Simulation summary

r²SCAN-D4//ωB97X-D3(BJ) predicts that the dipolar dissociation (DD) channel e⁻ + SnHBr2 → Br⁻ + [SnHBr]⁺ + e⁻ (gas phase) (remark: not checked against measurements) has a thermodynamic threshold energy at 0 K of 7.63 eV.

B2GP-PLYP-D3(BJ)//ωB97X-D3(BJ) predicts that OH⁻ formation from InH(OH) by gas-phase DEA with loss of neutral InH (remark: not checked against measurements) has a thermodynamic threshold energy at 0 K of 0.66 eV.

ωB97M-V//ωB97X-D3(BJ) predicts that the gas-phase dissociative electron attachment e⁻ + YBr2(NH2) → YBr(NH2)⁻ + Br (remark: not checked against measurements) has a thermodynamic threshold energy at 0 K of 3.58 eV.

ωB97M-V//ωB97X-D3(BJ) gives the dipolar dissociation (DD) channel e⁻ + GaClI → I⁻ + [GaCl]⁺ + e⁻ (gas phase) (remark: not checked against measurements) a thermodynamic threshold energy at 0 K of 7.75 eV.

PBE0-D3(BJ)//ωB97X-D3(BJ) gives gas-phase NH3⁺ formation via e⁻ + Ni(CO)3(NH3) → Ni(CO)3 + NH3⁺ + 2e⁻ (remark: not checked against measurements) a thermodynamic threshold energy at 0 K of 10.62 eV.

PBE0-D3(BJ)//ωB97X-D3(BJ) predicts that dissociative ionization of gaseous MoCl2Br3 into MoCl2Br2 + Br⁺ + 2 e⁻ by electron impact (remark: not checked against measurements) has a thermodynamic threshold energy at 0 K of 13.01 eV.

B2GP-PLYP-D3(BJ)//ωB97X-D3(BJ) predicts that the gas-phase dissociative ionization e⁻ + SnH3(tBu) → SnH3⁺ + tBu + 2 e⁻ (remark: not checked against measurements) has a thermodynamic threshold energy at 0 K of 10.10 eV.

ωB97M-V//ωB97X-D3(BJ) predicts that the gas-phase dissociative ionization e⁻ + GaH3(AsH3) → GaH2(AsH3) + H⁺ + 2 e⁻ (remark: not checked against measurements) has a thermodynamic threshold energy at 0 K of 16.90 eV.

PBE0-D3(BJ)//ωB97X-D3(BJ) gives electron-attachment-induced PF3 loss from gas-phase Ni(PF3)3 giving Ni(PF3)2⁻ (remark: not checked against measurements; the double hybrid and the other functionals disagree) a thermodynamic threshold energy at 0 K of 0.63 eV.

PBE0-D3(BJ)//ωB97X-D3(BJ) gives the reaction Nb(O)H(g) + e⁻ → NbO⁻(g) + H(g) (remark: not checked against measurements) a thermodynamic threshold energy at 0 K of 1.65 eV.

ωB97M-V//ωB97X-D3(BJ) gives the gas-phase ion-pair formation e⁻ + tBuI → CH3CICH3⁺ + CH3⁻ + e⁻ (parent molecule: tert-butyl iodide) (remark: not checked against measurements) a thermodynamic threshold energy at 0 K of 10.73 eV.

ωB97M-V//ωB97X-D3(BJ) gives the gas-phase dissociative electron attachment e⁻ + Si(nBu)F2 → Si(nBu)F + F⁻ (remark: not checked against measurements) a thermodynamic threshold energy at 0 K of 1.70 eV.

ωB97M-V//ωB97X-D3(BJ) predicts that the gas-phase ion-pair formation e⁻ + SbOBr3 → SbBr3⁺ + O⁻ + e⁻ (remark: not checked against measurements) has a thermodynamic threshold energy at 0 K of 10.52 eV.

B2GP-PLYP-D3(BJ)//ωB97X-D3(BJ) predicts that gas-phase OH⁺ formation via e⁻ + TiO(OH)2 → TiO(OH) + OH⁺ + 2e⁻ (remark: not checked against measurements) has a thermodynamic threshold energy at 0 K of 18.34 eV.

r²SCAN-D4//ωB97X-D3(BJ) predicts that the gas-phase DEA reaction CHCl2I + e⁻ → CHClI + Cl⁻ (remark: not checked against measurements) has a thermodynamic threshold energy at 0 K of -0.61 eV.

CCSD(T)//ωB97X-D3(BJ) gives dissociative ionization of gaseous CF3SO3H into CF3SO3 + H⁺ + 2 e⁻ by electron impact (parent molecule: trifluoromethanesulfonic acid) (remark: not checked against measurements) a thermodynamic threshold energy at 0 K of 18.31 eV.